CCSD(T)//ωB97X-D3(BJ) gives the gas-phase protolysis GeH4 + CH3CH(CH3)OH → GeH3OCH(CH3)2 + H2 (remark: the same calculation in ωB97M-V missed its lab check on activation energies; its basis overbinds saddles with such heavy atoms, so the barrier is probably too low) a ΔH‡(298 K) relative to separated reactants on the singlet surface of 181.9 kJ/mol.
hybrid DFT (HSE06) predicts that a Si dangling bond (backed by one Ge, one O and one Si) near the interface of HfO2/SiO2 on Si0.5Ge0.5(001) strained to Si (0.7 Å into the Si0.5Ge0.5 from interface 1, the upper (001) face of Si0.5Ge0.5 against SiO2, total charge 0, reaction: Si• + HCl → Si-Cl + H) (remark: one path at one site in one model; the released atom ends up bonded, not free; not checked against measurements) has a ΔEIS vs. DB⁰ + HCl(g) of 0.83 eV.
PBEsol on HSE06 geometries gives the (Ti_Hf + B_Si) complex in hafnon (hafnium orthosilicate) (charge 0, spin 1/2, about Cs symmetry, nucleus: Ti with 8 O at 1.98 to 2.28 Å, part of the defect, 2.03 Å from the atom with the most spin) (remark: transition-metal guests' couplings missed their lab check; a lower, rearranged state exists; much of the isotropic part may be the PAW potential's error; the orbital term is left out, and may be large) an isotropic hyperfine parameter a for ⁴⁷Ti of 2.15 MHz.
G₀W₀@r2SCAN + r2SCAN relaxation energies gives Ru_In in InAlP₂ (space group P4̄m2) (remark: less sure for a partly filled d or f shell; not converged with the cell's size; not checked against measurements) a (+1/0) defect level above the top of the valence band of 1.00 eV.
optB86b-vdW on r2SCAN geometries gives vacancy-mediated Ge diffusion in niobium diboride (space group P6/mmm) (occupying the Nb lattice site, associated with a missing Nb atom) (remark: not checked against measurements; an upper bound; activation energies built on it missed their lab check) an Em in the (001) plane of 4.39 eV, an upper-bound activation energy for migration in three dimensions of 7.25 eV and an energy of the highest solute–vacancy exchange transition state above the lowest-energy solute–vacancy pair of 0.61 eV.
r2SCAN+rVV10 gives the band of the Si-O stretch of OH bonded to Si (mixed with the motion of the slab's own bonds; the lower in wavenumber of 2 such; 4 modes per cell) at the reacting site before the step O-H* + SiMe3(NMe2) → O-SiMe2(NMe2)* + CH4 on amorphous SiO2 with 4.1 OH per nm² (1.5 nm² cell) (remark: such values missed their lab check in r2SCAN+rVV10; one small patch, and a learned potential made the glass) a harmonic wave number of the lowest-energy mode in the band of 917 cm-1, an upper end of the band's harmonic frequency range of 998 cm-1, a harmonic vibrational frequency for an electric field normal to the surface of 992 cm-1 and a harmonic IR band position for light polarized parallel to the surface of 952 cm-1.
DFT-PBEsol gives random substitution of rhodium by chlorine in rhodium aluminide (space group Pm3̄m) (concentration 24% on the rhodium sublattice, 11.8 per 100 sites overall) (remark: the lattice partly rebuilt itself on relaxing; a cell changed shape, which a film might not allow; not fully relaxed) a typical Cl–Cl nearest-neighbor distance of 2.89 Å, a typical distance d(Cl–Rh) to the closest Rh atom of 2.53 Å, a typical distance d(Cl–Al) to the closest Al atom of 2.32 Å, a typical Rh–Rh nearest-neighbor distance of 2.92 Å, a typical distance d(Rh–Al) to the closest Al atom of 2.48 Å and a typical Al–Al nearest-neighbor distance of 2.83 Å.
HSE06 on r2SCAN geometries gives an O atom (bonded to 3 In and 1 Zn at 2.01 to 2.22 Å) in amorphous indium-zinc oxide (5:1 In:Zn) (no defects, quench #7) (remark: such values missed their lab check; a learned potential made the glass) a C_Q(¹⁷O) of -2.12 MHz.
vdW-DF2 predicts that XeF₂/Pd(111), clean surface (undissociated, 0.95 molecules/nm²) (remark: the same calculation in r2SCAN+rVV10 missed its lab check; at best metastable, as a reacted form is lower in r2SCAN+rVV10) has an E_slab+ads − E_slab − E_ads,free of -0.60 eV.
r2SCAN+rVV10 predicts that one Re atom on free-standing monolayer 1H-MoS2 with three empty S columns about one ring (where it lands, in a periodic sheet of 75 atoms) has a HOMO energy referenced to vacuum at the atom-bearing face of -5.52 eV and an ε_LUMO relative to E_vac on the atom's side of -5.01 eV.
HSE06 on r2SCAN geometries predicts that an O atom (bonded to 2 In and 1 Ga; 2.72 Å from the defect) at an O vacancy (charge +2; the missing O was bonded to 1 In and 2 Ga; nearest metals In at 2.3 Å, Ga at 2.3 Å, Ga at 2.4 Å, In at 2.9 Å and In at 3.4 Å) in a-In–Ga–Zn–O with cation ratio In:Ga:Zn = 3:2:1 (remark: such values missed their lab check; a learned potential made the glass; includes a lasting rearrangement of the glass) has a C_Q(¹⁷O) of 5.74 MHz.
ωB97X-D3(BJ) gives the TS of the ligand exchange YCl₃(g) + SiH₂Cl₂(g) → YHCl₂(g) + SiHCl₃(g) (step 1 of 2 on the singlet surface) a Si–Cl separation for the bond created by the reaction of 2.32 Å and a MBO of the Si–Cl bond that forms in the reaction of 0.70.